Calculated properties

| Crystal | Space group | System | Functional | Remark | Result |
|---|---|---|---|---|---|
| Cu2HgSnS2Te2 | Fmm2 | Ag substituting for Hg, 1 in 4 | r²SCAN-L | - | D(E) averaged from about 0.4 eV below to about 0.4 eV above E$_F$ 0.309 states/eV per atom |
| Sr$_2$Fe$_2$OSe$_2$F$_2$ | I4/mmm | - | DFT-r2SCAN | - | net magnetization 0.89 μ_B/atom |
| AgAl | C2/m | (100) surface plane, 8.2 Å thick film | DFT-r2SCAN | doubtful | D(E) averaged from about 0.2 eV below to about 0.2 eV above E$_F$ 0.294 states/eV per atom |
| O1-NiO$_2$ | P$\bar{3}$m1 | point defect Be$_\text{Ni}$, substitution level 1/9 | r²SCAN+rVV10 | - | M$_{tot}$ per cell 2 μB; largest single-site spin moment (m$_{max}$) 0.287 μB |
| ZrNb$_2$MoS$_8$ | Pmm2 | - | optB86b-vdW | - | calculated band gap E$_g$ 0.00 eV |
| Cs2In2As2S | - | (110) film, about 12 Å thick (on the ordered crystal's own axes), with K for the outermost Cs | DFT-PBEsol | - | calculated band gap E$_g$ 0.98 eV |
| Ba$_6$Mg$_6$AsP$_5$H$_6$ | P31m | - | DFT-PBEsol | - | electron effective mass 0.30 m_0 |
| Sc$_2$Co$_2$Si | Immm | - | DFT-PBEsol | - | E$_f$ -0.65 eV per atom |
| FrAg$_2$CuTe$_2$ | C2/m | - | DFT-r2SCAN | - | harmonic average of the effective mass of holes over crystal directions 0.553 m_0 |
| Ru$_3$B | Cmcm | (110) surface plane, 8.0 Å thick film | DFT-r2SCAN | - | work function 4.38 eV |
| Mg$_4$Au$_2$In | R$\bar{3}$m | (10$\bar{1}$1) surface plane, 7.9 Å thick film | DFT-r2SCAN | - | work function 3.45 eV |
| PbCd$_3$S$_4$ | Cm | - | DFT-HSE06 | - | calculated band gap E$_g$ 2.01 eV |
| Ti$_2$Co$_2$NiSi$_4$ | P$\bar{3}$m1 | point defect Cu$_\text{Co}$, dopant: Cu, 25% | DFT-HSE06 | doubtful: the average over energy may be far from the value at the Fermi level itself, and can even change the other way | D(E) averaged from about 0.4 eV below to about 0.4 eV above E$_F$ 0.263 states/eV per atom |
| Nb$_5$Pt$_4$Cu | P4/mmm | - | rMS-RPBEl | - | D(E) averaged from about 0.4 eV below to about 0.4 eV above E$_F$ 0.707 states/eV per atom |
| Sc$_2$TiVO$_6$ | R3 | - | PET-OMat-S+D3(BJ) (machine-learned potential) | not the ground state | bulk modulus B$_0$ 174 GPa |
| YCuP | I41md | (110) surface, 5.5 Å film | MACE-MPA-0 (machine-learned potential) | - | E$_{surf}$ 1.21 J m-2 |
| ordered Hf$_{0.25}$Zr$_{0.75}$S$_2$ | P2/m | 2D form, 1L | HSE03 | - | electron affinity χ 5.14 eV |
| ordered LiBa$_{0.5}$Ca$_{0.5}$P | P$\bar{3}$m1 | point defect V$_\text{Ca}^{0}$, supercell of 54 atoms | DFT-r2SCAN | - | mean outward displacement of first-shell atoms from the defect site -0.256 Å; max. displacement of host atoms 0.617 Å |
| Au$_4$Si | C222$_1$ | (110) surface plane, 14.0 Å thick film | MACE-MPA-0 (machine-learned potential) | doubtful | E$_{surf}$ 0.66 J m-2 |
| BaGa$_5$ | - | thin (10$\bar{1}$0)-oriented layer, thickness ~8 Å, Al replacing the outermost Ga atoms | DFT-r2SCAN | - | work function 4.07 eV |
| Sr$_2$CoPtN | P4/mmm | point defect V$_\text{Sr}^{0}$, supercell of 30 atoms | DFT-r2SCAN | - | D(E) averaged from about 0.4 eV below to about 0.4 eV above E$_F$ 0.505 states/eV per atom |
| Ca$_2$Pt$_3$ZnSi$_4$ | P$\bar{4}$m2 | point defect Si$_\text{i}^{0}$, supercell of 40 atoms | OFR2 | - | D(E) averaged from about 0.4 eV below to about 0.4 eV above E$_F$ 0.363 states/eV per atom |
| NaZr$_2$AsTe$_2$ | R$\bar{3}$m | (11$\bar{2}$0) surface plane, 4.0 Å thick film | rMS-RPBEl | doubtful: the gap is so narrow that the bands may be crossed or inverted | calculated band gap E$_g$ 0.05 eV |
| LaZnAl | C2/m | point defect Zn$_\text{Al}^{0}$, 24-site supercell, all Δμ = 0 relative to the elemental phases | TM | doubtful: it includes the strain energy of another functional's geometry | formation enthalpy 0.25 eV |
| ordered Sn$_{0.2}$Ge$_{0.8}$Te | Cm | (010) surface plane, 6.3 Å thick film | r²SCAN+rVV10 | - | electron affinity χ 4.32 eV |
| Hf$_4$RhIn | P4/mmm | (110) surface plane, 6.8 Å thick film | DFT-r2SCAN | - | E$_{surf}$ 1.88 J m-2 |
| LaIrGeN | P4/nmm | (100) surface plane, 6.0 Å thick film | DFT-PBEsol | - | E$_{surf}$ 1.54 J m-2 |
| MgHfNi$_2$Bi$_2$ | I$\bar{4}$2d | - | MS1 | doubtful: it includes the strain energy of another functional's geometry | E$_f$ -0.39 eV per atom |
| CaFeNiAs$_2$ | I$\bar{4}$m2 | (100) surface plane, 7.9 Å thick film | DFT (LDA) | not the ground state | work function 4.47 eV |
| Y$_3$N$_2$ | R$\bar{3}$m | - | DFT-r2SCAN | - | D(E) averaged from about 0.4 eV below to about 0.4 eV above E$_F$ 0.580 states/eV per atom |
| Zn$_5$HgTe$_6$ | P31m | - | MACE-MPA-0+D3(BJ) (machine-learned potential) | - | average volume per atom 29.7 Å³/atom |
| HfS$_2$ | R$\bar{3}$m | 2D form, 1L | evGW0@PBEsol | - | calculated direct band gap 3.850 eV |